HfO2 (amorphous, 6.7 surface F per nm²), Hf atom (bonded to 4 Cl, and to 2 F of the surface) of intact adsorbed HfCl4, coverage 0.84 per nm²
functional: HSE06 ΔSCF on r2SCAN+rVV10 geometries
remark: its lab check passed, but had no case like this; one small patch, and a learned potential made the glass; the surface is metastable, as it has a lower form; a bond of the surface opens; less sure for a transition metal in a compound
XPS chemical shift of Hf 4f7/2 from the substrate component: 1.04 eV